Simulation summary

Compound & System & Method & Remark & Result \\
\hline
phosphorus vacancy in the vicinity of the interface between a pseudomorphic In$_{0.5}$Ga$_{0.5}$P layer and GaAs(001) & 6.3 angstroms inside the In$_{0.5}$Ga$_{0.5}$P from interface 1, at a site with 2 Ga and 2 In bonds & HSE06 hybrid DFT & one site in one model; a metastable level; this method missed its lab check; includes rebonding & defect transition level above the valence band of GaAs for charge 0 → -1, without lattice relaxation after the transition 1.36 eV; E$_{relax}$ after vertical transition (0 → -1) 0.53 eV; defect transition level above the valence band of GaAs for charge -1 → 0, without lattice relaxation after the transition 0.19 eV; E$_{relax}$ after vertical transition (-1 → 0) 0.64 eV; ΔQ (0/-1) 11.0 amu^½ Å \\
V_O defect in the vicinity of the interface between HfO$_2$ and the Ga-terminated (001) surface of GaAs & 1.1 Å into the amorphous HfO2 from interface 2, the lower cation-terminated (001) face of GaAs against HfO2, at a site bonded to 1 Ga + 2 Hf & HSE06 hybrid DFT & one site in one model; a metastable level; this method missed its lab check; includes rebonding & defect transition level above the valence band of GaAs for charge +1 → 0, without lattice relaxation after the transition 1.14 eV; E$_{relax}$ after vertical transition (+1 → 0) 0.88 eV; ΔQ (+1/0) 6.1 amu^½ Å \\
As-site vacancy near the interface of Al$_2$O$_3$ atop As-terminated GaAs(001) & 6.5 Å into the GaAs from interface 1, the upper As-terminated (001) face of GaAs against Al2O3, at a site bonded to 4 Ga & HSE06 hybrid DFT & one site in one model; a metastable level; this method missed its lab check & defect transition level above the valence band of GaAs for charge +1 → 0, without lattice relaxation after the transition 1.14 eV; E$_{relax}$ after vertical transition (+1 → 0) 0.39 eV; defect transition level above the valence band of GaAs for charge 0 → +1, without lattice relaxation after the transition 0.34 eV; E$_{relax}$ after vertical transition (0 → +1) 0.41 eV; ΔQ (+1/0) 6.0 amu^½ Å \\